ωB97X-D3(BJ) gives the reactant complex of the gas-phase ligand exchange ScCp2Cl + Al(CH3)3 → Sc(CH3)CpCl + Al(CH3)2Cp (singlet) a Sc-C distance (bond that the reaction breaks) of 2.44 Å, a Sc-C Mayer bond order (bond that the reaction breaks) of 1.97, a Al-C distance (bond that the reaction breaks) of 2.06 Å, a Al-C Mayer bond order (bond that the reaction breaks) of 0.67, a Sc-C distance (bond that the reaction forms) of 2.47 Å and a Sc-C Mayer bond order (bond that the reaction forms) of 0.50.